Relaxed structures from a DFT study of vanadium (V, which isn't a vacancy) on In's site in In3AlAs4 (P-43m)

They can include metastable forms and reference structures, such as a clean host or a free molecule. Learned potentials proposed many of the starting structures, and made any amorphous part.

A periodic cell (Al6As24In17V, charge -4), relaxed in HSE06 with forces of up to 0.23 eV/Å left:
48
Lattice="-5.9727 -5.9727 5.9727 -5.9727 5.9727 5.9727 -5.9727 0 -11.9455" pbc="T T T"
In -8.906 0.002 -8.898
As -7.282 1.473 -7.469
As -10.51 -1.423 -7.382
In -8.897 2.963 -6.05
Al -5.993 0.002 -5.959
In -9.009 -3.034 -5.922
Al -11.912 -0.04 -5.897
As -10.615 -4.495 -4.453
As -7.429 -1.418 -4.53
As -10.459 1.443 -4.54
As -4.514 1.41 -4.537
As -13.369 4.525 -4.538
As -13.057 -1.641 -4.413
V -11.911 -3.099 -2.958
In -6 -2.967 -2.979
In -2.961 -0.004 -2.964
In -11.928 2.957 -2.965
In -9.043 -0.088 -2.891
As -10.714 -1.602 -1.532
As -7.385 1.437 -1.458
As -16.461 -1.408 -1.43
As -4.559 -1.414 -1.398
As -13.401 1.407 -1.436
As -10.498 4.546 -1.414
In -9.015 -2.955 -0.077
Al -11.941 -0.034 -0.061
Al -17.892 0.007 0.012
Al -5.985 0.056 0.032
In -8.95 2.961 0.003
As -13.357 -1.435 1.406
As -7.455 -1.397 1.407
As -10.558 1.438 1.431
As -7.376 4.526 1.433
As -4.522 1.427 1.471
In -14.946 0.008 2.921
In -11.899 -2.959 2.99
In -5.988 -2.95 2.975
In -8.961 0.075 2.989
In -5.944 2.986 3.03
As -13.374 1.412 4.541
As -7.412 -4.522 4.572
As -10.476 -1.389 4.578
As -7.376 1.42 4.584
Al -11.923 0.034 5.987
In -8.976 2.977 5.988
In -8.893 -2.888 6.089
As -10.507 1.424 7.451
In -8.837 -0.144 8.834

A periodic cell (Al6As24In17V, charge -3, net moment 5 μB), relaxed in HSE06:
48
Lattice="-5.9727 -5.9727 5.9727 -5.9727 5.9727 5.9727 -5.9727 0 -11.9455" pbc="T T T"
In -8.886 0.035 -8.886
As -7.239 1.45 -7.453
As -10.5 -1.426 -7.39
Al -11.945 0.013 -5.969
In -8.866 2.903 -6.043
In -9.048 -3.07 -5.907
Al -6.021 -0.035 -5.946
As -10.485 1.434 -4.554
As -10.676 -4.519 -4.485
As -13.228 -1.457 -4.512
As -7.463 -1.467 -4.515
As -4.543 1.414 -4.544
V -11.955 -2.971 -2.991
In -6.017 -2.983 -2.96
In -14.85 -0.046 -3.044
In -2.989 -0.01 -2.987
In -11.941 2.965 -2.988
In -9.038 -0.057 -2.926
As -16.424 -1.463 -1.457
As -10.667 -1.466 -1.465
As -4.562 -1.423 -1.416
As -13.394 1.438 -1.416
As -7.4 1.436 -1.44
As -10.517 4.546 -1.424
In -9.04 -2.927 -0.054
Al -17.865 -0.033 -0.02
Al -11.937 0.01 0
Al -5.971 0.03 0.023
In -8.957 2.993 -0.002
As -13.385 -1.432 1.417
As -7.416 -1.422 1.425
As -1.427 -1.426 1.428
As -4.481 1.427 1.426
As -7.381 4.553 1.421
As -10.525 1.464 1.459
In -15 0.028 2.91
In -11.938 -2.965 2.974
In -5.972 -2.968 2.999
In -8.955 0.026 2.992
In -5.921 2.992 2.956
As -7.395 -4.568 4.539
As -13.433 1.427 4.541
As -7.38 1.469 4.517
As -10.502 -1.42 4.557
In -8.866 -2.936 6.019
Al -11.949 0.034 5.95
In -8.955 2.992 5.975
As -10.518 1.437 7.41

A periodic cell (Al6As24In17V, charge -4, net moment 4 μB), relaxed in HSE06:
48
Lattice="-5.9727 -5.9727 5.9727 -5.9727 5.9727 5.9727 -5.9727 0 -11.9455" pbc="T T T"
In -8.865 0.06 -8.883
As -10.481 -1.416 -7.393
As -7.211 1.444 -7.426
In -8.865 2.878 -6.044
Al -11.907 5.924 -6.007
In -9.055 -3.097 -5.908
Al -6.007 -0.056 -5.922
As -10.477 1.422 -4.551
As -10.72 -4.512 -4.498
As -7.468 -1.491 -4.511
As -13.228 -1.425 -4.527
As -4.538 1.402 -4.538
As -13.37 4.545 -4.543
V -11.974 -2.952 -2.989
In -6.022 -2.993 -2.951
In -2.991 -0.043 -2.989
In -11.934 2.951 -2.988
In -9.016 -0.054 -2.912
As -16.415 -1.478 -1.459
As -10.671 -1.449 -1.457
As -4.581 -1.418 -1.413
As -13.394 1.433 -1.415
As -7.389 1.462 -1.433
As -10.518 4.552 -1.421
In -9.054 -2.919 -0.057
Al -11.941 0.02 0.016
Al -5.973 0.031 0.023
In -8.967 3.011 0.01
As -13.407 -1.419 1.415
As -7.406 -1.433 1.415
As -4.464 1.426 1.423
As -7.367 4.553 1.423
As -10.517 1.451 1.475
In -11.934 -2.939 2.95
In -15.021 0.057 2.897
In -5.966 -2.955 3.015
In -8.954 -0.023 2.996
In -5.91 2.987 2.953
As -7.395 -4.584 4.529
As -13.452 1.422 4.544
As -7.384 1.461 4.501
As -10.516 -1.432 4.574
Al -11.955 0.031 5.948
In -8.845 -2.935 6.02
Al -5.961 0.033 5.955
In -8.943 3.011 5.958
As -10.526 1.459 7.396
In -8.895 -0.029 8.892

A periodic cell (Al6As24In17V, charge +2), relaxed in DD-RSH-CAM:
48
Lattice="-5.9727 -5.9727 5.9727 -5.9727 5.9727 5.9727 -5.9727 0 -11.9455" pbc="T T T"
As -7.246 1.574 -7.536
As -10.545 4.575 -7.356
In -8.964 -2.946 -5.972
Al -11.887 -0.01 -5.968
Al -5.907 0.034 -5.991
In -8.949 3.03 -5.976
As -7.374 -1.401 -4.59
As -10.485 1.43 -4.554
As -4.549 1.461 -4.526
As -10.678 -4.391 -4.404
As -13.211 -1.559 -4.418
V -11.947 -2.973 -2.979
In -8.956 -0.034 -3.025
In -2.983 0.002 -2.987
In -11.94 2.986 -2.989
In -14.928 -0.032 -2.945
In -5.99 2.984 -2.944
As -10.678 -1.552 -1.549
As -4.538 -1.434 -1.441
As -13.397 1.436 -1.419
As -7.435 1.388 -1.428
As -10.512 4.536 -1.43
In -8.956 -3.027 -0.021
Al -12.001 -0.008 -0.002
Al -5.973 -0.014 -0.012
Al -0.063 0.036 0.019
In -8.949 2.975 0.009
As -7.417 -1.436 1.397
As -10.507 1.383 1.395
As -4.576 1.438 1.445
As -7.402 4.536 1.442
As -13.395 -1.409 1.461
In -5.947 -2.988 2.942
In -2.963 0.028 2.936
In -11.914 2.986 2.942
In -14.949 0.033 3.036
In -8.956 -0.025 2.987
In -5.997 2.984 3.028
As -7.39 -4.51 4.525
As -4.52 -1.411 4.518
As -13.336 1.442 4.528
As -10.498 -1.433 4.576
As -7.403 1.382 4.578
In -8.96 -3.028 5.99
Al -11.945 -0.013 5.985
In -8.965 2.974 5.96
As -10.478 1.387 7.399
As -7.401 4.533 7.401

A periodic cell (Al6As24In17V, charge +2, net moment 2 μB), relaxed in DD-RSH-CAM:
48
Lattice="-5.9727 -5.9727 5.9727 -5.9727 5.9727 5.9727 -5.9727 0 -11.9455" pbc="T T T"
In -8.929 0.025 -8.983
As -7.282 1.52 -7.481
As -10.494 -1.4 -7.404
In -8.976 -2.998 -5.964
Al -11.917 -0.006 -5.956
Al -5.935 0.021 -5.993
In -8.939 2.98 -5.983
As -7.384 -1.41 -4.576
As -10.64 -4.445 -4.458
As -13.255 -1.507 -4.471
As -10.499 1.438 -4.548
As -4.548 1.451 -4.537
V -11.95 -2.972 -2.981
In -14.913 -0.037 -2.964
In -8.972 -0.039 -3.01
In -2.985 0.007 -2.986
In -11.941 2.996 -2.989
In -5.99 2.981 -2.967
As -10.634 -1.505 -1.5
As -16.504 -1.405 -1.396
As -4.545 -1.425 -1.435
As -13.383 1.442 -1.425
As -7.423 1.393 -1.433
As -10.507 4.541 -1.424
In -8.968 -2.998 -0.026
Al -11.971 -0.006 -0.015
Al -5.969 -0.002 -0.001
Al -0.033 0.025 0.023
In -8.947 2.973 -0.001
As -13.392 -1.399 1.438
As -7.403 -1.431 1.411
As -10.506 1.399 1.4
As -4.554 1.441 1.44
As -7.398 4.547 1.436
In -5.947 -2.993 2.966
In -14.958 0.03 3.007
In -8.956 -0.022 2.986
In -11.92 2.971 2.958
In -5.989 2.974 3.014
As -7.393 -4.522 4.536
As -13.358 1.441 4.533
As -10.513 -1.427 4.562
As -7.404 1.399 4.57
In -8.947 -2.998 5.993
Al -11.948 -0.001 5.978
In -8.966 2.972 5.969
As -10.489 1.395 7.405
As -7.405 4.539 7.395

A periodic cell (Al6As24In17V, charge +1, net moment 1 μB), relaxed in DD-RSH-CAM:
48
Lattice="-5.9727 -5.9727 5.9727 -5.9727 5.9727 5.9727 -5.9727 0 -11.9455" pbc="T T T"
In -8.929 0.023 -8.981
As -7.283 1.518 -7.482
As -10.498 -1.412 -7.416
As -10.529 4.562 -7.371
In -8.973 -2.971 -5.966
Al -11.912 -0.002 -5.968
Al -5.938 0.022 -5.986
In -8.941 3.005 -5.98
As -7.387 -1.415 -4.573
As -10.492 1.433 -4.552
As -10.639 -4.446 -4.457
As -13.25 -1.509 -4.473
As -4.546 1.447 -4.532
V -11.951 -2.975 -2.98
In -14.915 -0.034 -2.966
In -8.97 -0.036 -3.007
In -2.984 0.004 -2.987
In -11.941 2.99 -2.988
In -5.987 2.986 -2.963
As -10.639 -1.506 -1.498
As -4.54 -1.431 -1.435
As -13.391 1.436 -1.421
As -7.423 1.396 -1.431
As -10.509 4.538 -1.424
In -8.968 -3.005 -0.021
Al -11.975 -0.001 -0.002
Al -5.969 -0.006 -0.004
Al -0.031 0.026 0.016
In -8.949 2.975 0.004
As -13.388 -1.409 1.449
As -7.41 -1.435 1.407
As -10.51 1.403 1.412
As -4.555 1.435 1.441
As -7.401 4.539 1.436
In -5.951 -2.987 2.962
In -14.958 0.028 3.005
In -8.955 -0.016 2.986
In -11.928 2.987 2.961
In -5.982 2.988 3.012
As -7.394 -4.525 4.531
As -13.357 1.436 4.531
As -10.505 -1.431 4.565
As -7.4 1.403 4.561
In -8.948 -3.006 5.989
Al -11.948 -0.006 5.979
In -8.964 2.974 5.965
As -10.49 1.396 7.403
As -7.403 4.535 7.395

A periodic cell (Al6As24In17V, net moment 2 μB), relaxed in DD-RSH-CAM:
48
Lattice="-5.9727 -5.9727 5.9727 -5.9727 5.9727 5.9727 -5.9727 0 -11.9455" pbc="T T T"
In -8.924 0.021 -8.956
As -7.32 1.492 -7.461
As -10.504 -1.414 -7.412
Al -11.943 -5.955 -5.962
In -8.984 -2.993 -5.963
Al -11.934 -0.005 -5.965
Al -5.972 0.016 -5.981
In -8.931 2.98 -5.984
As -7.408 -1.422 -4.558
As -10.598 -4.476 -4.481
As -13.286 -1.487 -4.491
As -10.502 1.434 -4.549
As -4.544 1.435 -4.538
V -11.946 -2.978 -2.981
In -5.978 -2.986 -2.998
In -14.902 -0.029 -2.992
In -8.983 -0.029 -2.983
In -2.984 0 -2.987
In -11.942 2.99 -2.986
In -5.98 2.987 -2.977
As -10.602 -1.483 -1.479
As -16.479 -1.419 -1.413
As -4.543 -1.433 -1.431
As -13.384 1.435 -1.423
As -7.414 1.411 -1.434
As -10.514 4.545 -1.42
In -8.982 -2.982 -0.023
Al -11.954 -0.004 -0.005
Al -5.97 0.001 0
In -8.956 2.978 0.001
As -13.384 -1.414 1.442
As -7.406 -1.436 1.414
As -10.515 1.418 1.427
As -4.536 1.43 1.431
As -7.398 4.537 1.433
In -5.959 -2.986 2.976
In -14.963 0.024 2.981
In -8.956 -0.012 2.986
In -5.96 2.988 2.999
As -7.396 -4.538 4.538
As -13.377 1.429 4.542
As -7.396 1.417 4.545
As -10.509 -1.433 4.559
In -8.933 -2.981 5.992
Al -11.947 0.001 5.976
In -8.957 2.978 5.968
As -10.498 1.411 7.405
As -7.399 4.542 7.393

A periodic cell (Al6As24In17V, charge -1, net moment 3 μB), relaxed in DD-RSH-CAM with forces of up to 0.14 eV/Å left:
48
Lattice="-5.9727 -5.9727 5.9727 -5.9727 5.9727 5.9727 -5.9727 0 -11.9455" pbc="T T T"
In -8.921 0.003 -8.933
As -7.369 1.361 -7.324
In -8.994 -3.025 -5.954
In -8.928 2.968 -5.968
Al -5.992 -0.049 -5.906
As -13.263 -1.411 -4.581
As -13.346 4.561 -4.558
As -10.599 -4.481 -4.498
As -7.425 -1.476 -4.5
As -10.511 1.442 -4.539
As -4.54 1.43 -4.535
V -12.092 -3.032 -2.956
In -14.863 -0.028 -3.037
In -9.006 -0.038 -2.956
In -2.982 0.002 -2.982
In -11.947 2.992 -2.978
In -5.981 2.989 -2.986
As -10.61 -1.478 -1.488
As -16.443 -1.428 -1.448
As -4.547 -1.429 -1.424
As -13.376 1.432 -1.423
As -7.406 1.417 -1.436
As -10.518 4.556 -1.42
In -9.009 -2.943 -0.035
Al -17.855 0.017 -0.006
Al -11.918 -0.01 -0.018
Al -5.961 0.017 0.009
In -8.958 2.987 -0.01
As -13.373 -1.408 1.436
As -7.397 -1.433 1.417
As -10.517 1.437 1.433
As -4.496 1.439 1.42
As -7.396 4.548 1.422
In -14.979 0.036 2.946
In -5.963 -2.992 2.98
In -8.951 0.003 2.978
In -11.961 2.959 3.017
In -5.938 3.002 2.964
As -7.388 -4.551 4.541
As -10.513 -1.425 4.541
As -4.537 -1.431 4.532
As -7.392 1.466 4.507
As -13.408 1.417 4.563
Al -5.964 0.042 5.934
In -8.903 -2.938 5.979
Al -11.945 0.01 5.968
In -8.944 2.997 5.976
As -10.498 1.423 7.399

A periodic cell (Al6As24In17V, charge -2, net moment 4 μB), relaxed in DD-RSH-CAM:
48
Lattice="-5.9727 -5.9727 5.9727 -5.9727 5.9727 5.9727 -5.9727 0 -11.9455" pbc="T T T"
In -8.89 0.049 -8.919
As -10.486 -1.413 -7.409
As -7.285 1.372 -7.343
In -8.886 2.94 -6.004
In -9.017 -3.04 -5.921
Al -5.977 -0.079 -5.894
As -13.281 -1.361 -4.615
As -10.628 -4.484 -4.456
As -7.429 -1.484 -4.493
As -10.485 1.438 -4.549
As -4.537 1.431 -4.538
V -12.175 -2.99 -3.01
In -14.87 -0.01 -3.034
In -2.991 0.002 -2.975
In -11.953 2.979 -3
In -9.022 -0.071 -2.939
As -10.663 -1.508 -1.501
As -16.427 -1.434 -1.439
As -4.546 -1.444 -1.417
As -13.382 1.443 -1.413
As -7.401 1.403 -1.439
As -10.519 4.525 -1.412
In -9.012 -2.925 -0.053
Al -17.852 0.015 0.012
Al -11.928 -0.015 -0.019
Al -5.966 0.001 0.01
In -8.943 2.984 -0.001
As -13.38 -1.41 1.432
As -7.406 -1.434 1.422
As -1.415 -1.408 1.415
As -10.51 1.429 1.434
As -4.502 1.437 1.425
As -7.396 4.572 1.416
In -11.953 -2.972 2.987
In -5.967 -2.978 2.999
In -14.993 0.014 2.953
In -8.953 0.003 2.989
In -11.956 2.958 3.015
In -5.929 3.025 2.951
As -7.378 -4.567 4.548
As -13.417 1.417 4.55
As -7.376 1.482 4.489
As -10.509 -1.431 4.557
Al -5.943 0.07 5.918
In -8.884 -2.965 5.994
Al -11.947 0.026 5.954
In -8.939 2.976 5.983
As -10.52 1.433 7.403

A periodic cell (Al6As24In17V, charge -4), relaxed in DD-RSH-CAM:
48
Lattice="-5.9727 -5.9727 5.9727 -5.9727 5.9727 5.9727 -5.9727 0 -11.9455" pbc="T T T"
In -8.897 -0.042 -8.886
As -7.299 1.457 -7.46
As -10.521 -1.437 -7.369
Al -6.016 0.005 -5.968
In -8.881 2.971 -6.03
In -8.993 -3.039 -5.925
Al -11.927 -0.042 -5.916
As -4.528 1.397 -4.55
As -10.613 -4.494 -4.475
As -13.131 -1.572 -4.452
As -7.429 -1.423 -4.522
As -10.479 1.442 -4.549
As -13.35 4.525 -4.55
V -11.924 -3.056 -2.962
In -6.001 -2.987 -2.965
In -2.958 0.011 -2.968
In -11.915 2.974 -2.959
In -9.054 -0.071 -2.906
As -10.667 -1.572 -1.484
As -7.379 1.414 -1.452
As -16.468 -1.422 -1.415
As -4.56 -1.408 -1.409
As -13.39 1.394 -1.448
As -10.5 4.551 -1.4
Al -11.938 -0.041 -0.055
In -8.993 -2.973 -0.045
Al -17.874 0.009 0.013
Al -5.968 0.055 0.043
In -8.946 2.937 -0.003
As -13.341 -1.437 1.428
As -7.435 -1.395 1.424
As -10.576 1.445 1.425
As -7.378 4.526 1.424
As -4.505 1.417 1.477
In -14.961 0.009 2.915
In -11.885 -2.993 3
In -5.98 -2.955 2.969
In -8.952 0.102 2.978
In -5.951 2.99 3.01
As -13.382 1.403 4.549
As -7.403 -4.516 4.574
As -10.476 -1.382 4.559
As -7.372 1.438 4.578
Al -11.918 0.029 5.987
In -8.977 2.992 5.979
In -8.919 -2.894 6.068
As -10.501 1.417 7.439
In -8.872 -0.146 8.861

A periodic cell (Al6As24In17V, charge -4, net moment 4 μB), relaxed in DD-RSH-CAM:
48
Lattice="-5.9727 -5.9727 5.9727 -5.9727 5.9727 5.9727 -5.9727 0 -11.9455" pbc="T T T"
In -8.885 0.056 -8.907
As -7.229 1.507 -7.485
As -10.455 -1.424 -7.38
As -10.462 4.483 -7.442
Al -6.004 0.031 -5.959
In -8.88 2.89 -6.026
In -9.027 -3.076 -5.88
Al -11.931 -0.039 -5.948
As -10.677 -4.609 -4.591
As -13.206 -1.513 -4.471
As -7.441 -1.438 -4.531
As -10.49 1.42 -4.546
As -4.537 1.413 -4.519
As -13.373 4.525 -4.534
V -11.68 -2.968 -2.956
In -14.855 -0.051 -3.048
In -2.983 -0.078 -2.987
In -11.946 2.929 -2.97
In -6.014 -2.943 -2.946
In -9.03 -0.066 -2.928
As -4.569 -1.42 -1.382
As -13.397 1.425 -1.388
As -7.415 1.444 -1.44
As -10.544 4.56 -1.414
As -10.618 -1.361 -1.315
In -9.019 -2.954 -0.032
Al -5.985 0.021 0.011
In -8.981 3.008 -0.006
Al -11.957 0.087 0.11
As -13.422 -1.408 1.433
As -7.384 -1.442 1.413
As -4.491 1.41 1.405
As -7.363 4.514 1.426
As -10.496 1.48 1.522
In -15.018 0.061 2.945
In -5.946 -2.954 3.017
In -11.963 -2.948 2.969
In -8.941 -0.064 3.006
In -5.928 2.942 2.973
As -7.403 -4.58 4.519
As -13.411 1.419 4.55
As -7.367 1.387 4.536
As -10.508 -1.453 4.586
In -8.923 2.985 5.949
Al -5.988 5.866 5.886
In -8.858 -2.939 6.021
Al -11.934 -0.013 5.981
As -10.499 1.432 7.404

A periodic cell (Al6As24In17V, charge -3, net moment 5 μB), relaxed in DD-RSH-CAM with forces of up to 0.12 eV/Å left:
48
Lattice="-5.9727 -5.9727 5.9727 -5.9727 5.9727 5.9727 -5.9727 0 -11.9455" pbc="T T T"
In -8.885 0.01 -8.917
As -10.489 -1.421 -7.394
As -7.28 1.356 -7.354
In -8.869 2.941 -6.036
In -9.021 -3.056 -5.919
Al -5.976 -0.081 -5.896
As -13.268 -1.371 -4.623
As -10.474 1.444 -4.567
As -13.348 4.547 -4.562
As -10.635 -4.495 -4.456
As -7.445 -1.474 -4.495
As -4.529 1.414 -4.534
V -12.152 -2.981 -2.999
In -6 -3.008 -2.96
In -14.861 -0.051 -3.034
In -2.978 -0.015 -2.969
In -11.936 2.959 -2.992
In -9.022 -0.043 -2.928
As -10.649 -1.502 -1.486
As -16.442 -1.434 -1.432
As -4.567 -1.428 -1.416
As -13.387 1.433 -1.421
As -7.393 1.423 -1.436
As -10.509 4.527 -1.414
In -9.019 -2.942 -0.047
Al -17.87 0.016 0.003
Al -11.943 -0.018 -0.028
Al -5.968 0.016 0.021
In -8.954 2.975 0.007
As -13.378 -1.418 1.425
As -7.421 -1.423 1.413
As -10.54 1.43 1.434
As -4.495 1.427 1.441
As -7.39 4.564 1.41
In -14.977 0.02 2.948
In -11.932 -2.965 2.984
In -5.963 -2.951 2.983
In -8.965 0.011 2.983
In -5.929 3.03 2.956
As -7.379 -4.543 4.545
As -7.389 1.485 4.486
As -10.513 -1.411 4.568
As -13.411 1.413 4.56
Al -5.952 0.07 5.91
In -8.901 -2.946 5.996
Al -11.938 0.031 5.974
In -8.952 2.999 5.969
As -10.502 1.438 7.418

A periodic cell (Al6As24In17V, charge -4, net moment 4 μB), relaxed in DD-RSH-CAM with forces of up to 0.15 eV/Å left:
48
Lattice="-5.9727 -5.9727 5.9727 -5.9727 5.9727 5.9727 -5.9727 0 -11.9455" pbc="T T T"
In -8.864 0.041 -8.911
As -10.464 -1.416 -7.397
As -7.239 1.353 -7.337
In -8.867 2.91 -6.051
In -9.032 -3.09 -5.914
Al -5.952 -0.101 -5.872
As -13.262 -1.348 -4.631
As -10.462 1.431 -4.566
As -13.347 4.545 -4.556
As -10.682 -4.484 -4.456
As -7.457 -1.487 -4.498
As -4.518 1.412 -4.524
V -12.175 -2.962 -2.993
In -6.01 -3.014 -2.967
In -2.986 -0.059 -2.973
In -11.93 2.938 -2.994
In -9.006 -0.043 -2.909
As -10.659 -1.496 -1.486
As -16.434 -1.43 -1.427
As -4.592 -1.432 -1.413
As -13.388 1.427 -1.418
As -7.383 1.447 -1.43
As -10.508 4.529 -1.42
In -9.031 -2.929 -0.054
Al -17.892 0.013 -0.008
Al -11.946 -0.016 -0.016
Al -5.973 0.012 0.023
In -8.961 2.996 0.015
As -13.401 -1.415 1.418
As -7.417 -1.433 1.408
As -10.53 1.417 1.442
As -4.485 1.426 1.436
As -7.371 4.558 1.414
In -14.993 0.046 2.929
In -11.928 -2.936 2.966
In -5.959 -2.938 3
In -8.965 -0.029 2.989
In -5.909 3.027 2.963
As -7.393 -4.555 4.528
As -7.392 1.482 4.476
As -10.518 -1.419 4.589
As -13.424 1.413 4.559
Al -5.937 0.085 5.892
In -8.879 -2.947 6.006
Al -11.945 0.028 5.97
In -8.943 3.017 5.958
As -10.513 1.459 7.406
In -8.9 -0.032 8.898
